Mg3Sc6O (R-3m, no. 166)
functional: r2SCAN meta-GGA
density: 2.79 g/cm³
energy above competing phases: 82 meV/atom
cohesive energy: 3.81 eV/atom
states at Fermi level: 0.85 per eV per atom

SrCu2Se2O6Cl2 (P2_1, no. 4)
functional: r2SCAN+U
density: 4.30 g/cm³
energy above competing phases: -13 meV/atom

Fe3CoGa (Cm)
functional: r2SCAN meta-GGA
density: 8.24 g/cm³
energy above competing phases: 57 meV/atom
cohesive energy: 4.42 eV/atom
states at Fermi level: 0.44 per eV per atom

In2Zn4O7 (P6_3/mmc, no. 194)
functional: r2SCAN meta-GGA
density: 6.11 g/cm³
energy above competing phases: 79 meV/atom
cohesive energy: 3.99 eV/atom

AlCr3C2 (P-6m2, no. 187), without spin polarization
functional: r2SCAN meta-GGA
density: 5.67 g/cm³
cohesive energy: 4.81 eV/atom
states at Fermi level: 1.107 per eV per atom

PtBa (Cmcm, no. 63)
functional: r2SCAN meta-GGA
density: 9.33 g/cm³
energy above competing phases: 50 meV/atom
cohesive energy: 4.70 eV/atom
states at Fermi level: 0.08 per eV per atom

Pd3Gd (Pm-3m, no. 221)
functional: r2SCAN meta-GGA
density: 11.36 g/cm³
energy above competing phases: -157 meV/atom
cohesive energy: 4.93 eV/atom
states at Fermi level: 0.27 per eV per atom

CaSnAs2O8 (C2/c, no. 15)
functional: r2SCAN meta-GGA
density: 4.46 g/cm³
energy above competing phases: 43 meV/atom
cohesive energy: 4.66 eV/atom

Fe3Bi2Li5O10 (P1, no. 1)
functional: r2SCAN+U
density: 5.84 g/cm³
energy above competing phases: 185 meV/atom

Sn2Cd15Sr2 (R-3m, no. 166)
functional: r2SCAN meta-GGA
density: 7.64 g/cm³
energy above competing phases: 35 meV/atom
cohesive energy: 1.55 eV/atom
states at Fermi level: 0.28 per eV per atom

SnSrSiO5 (C2/c, no. 15)
functional: r2SCAN meta-GGA
density: 5.05 g/cm³
cohesive energy: 5.73 eV/atom

Pt6SrAs2 (Pa-3, no. 205)
functional: DFT (PBEsol)
density: 14.41 g/cm³
energy above competing phases: 52 meV/atom
states at Fermi level: 0.34 per eV per atom

NiMg4La (P-62m, no. 189)
functional: r2SCAN meta-GGA
density: 3.60 g/cm³
energy above competing phases: 38 meV/atom
cohesive energy: 2.69 eV/atom
states at Fermi level: 0.62 per eV per atom

MgGeTeO6 (P-31c, no. 163)
functional: r2SCAN meta-GGA
density: 5.47 g/cm³
energy above competing phases: -3 meV/atom
cohesive energy: 4.56 eV/atom

Cs3NdP2O8 (P-3m1, no. 164)
functional: r2SCAN meta-GGA
density: 4.70 g/cm³
energy above competing phases: -15 meV/atom

Bi10Se3 (R-3m, no. 166)
functional: r2SCAN+D4
density: 8.95 g/cm³
energy above competing phases: 8 meV/atom
states at Fermi level: 0.07 per eV per atom

stannite CdCu2GeTe4
functional: r2SCAN+rVV10
density: 6.06 g/cm³
energy above competing phases: 13 meV/atom
cohesive energy: 3.16 eV/atom
lab value: density 6.05 g/cm³ (tetragonal)

CrPb3O6 (Cmc2_1, no. 36)
functional: r2SCAN+U
density: 7.37 g/cm³
energy above competing phases: 20 meV/atom

V2HfO6 (C2/m, no. 12)
functional: r2SCAN+U
density: 5.10 g/cm³
energy above competing phases: 53 meV/atom

Cs2Rb4O (I4/mmm)
functional: r2SCAN meta-GGA
density: 1.94 g/cm³
energy above competing phases: 52 meV/atom
cohesive energy: 1.47 eV/atom
states at Fermi level: 0.55 per eV per atom

β-W-type InNb3
functional: r2SCAN meta-GGA
density: 8.75 g/cm³
energy above competing phases: 33 meV/atom
cohesive energy: 5.48 eV/atom
states at Fermi level: 1.62 per eV per atom

Nb5Ge3 (P63/mcm)
functional: r2SCAN+rVV10
density: 8.44 g/cm³
energy above competing phases: 79 meV/atom
cohesive energy: 6.26 eV/atom
states at Fermi level: 0.54 per eV per atom
lab value: Nb5Ge3 (W5Si3 type, I4/mcm): density 8.55 g/cm³ (X-ray density)

Al8SiO14 (Pmc2_1, no. 26)
functional: r2SCAN meta-GGA
density: 2.99 g/cm³
energy above competing phases: 104 meV/atom
cohesive energy: 6.35 eV/atom

ilmenite-type MgGeO3 (R-3)
functional: r2SCAN+U
density: 4.96 g/cm³
energy above competing phases: 9 meV/atom
lab value: density 4.97 g/cm³ (ilmenite)